DFT results

Boltzmann equation in r2SCAN+rVV10 gives VMg₃S₄ (I4/mmm, no. 139) (temperature: 300, grain: 20) (remark: without scattering by spins) a r2SCAN BTE lattice thermal conductivity at 300 K, averaged over x, y and z of 19.81 W/m-K, a worst-direction phonon thermal conductivity kph at 300 K (Boltzmann transport, r2SCAN) of 17.24 W/m-K, a r2SCAN Boltzmann-transport lattice thermal conductivity anisotropy (highest/lowest direction) at 300 K of 1.22 and an orientationally averaged lattice contribution to the thermal conductivity for a crystallite size of 20 nm at 300 K (vdW-corrected r2SCAN) of 6.6 W/m-K.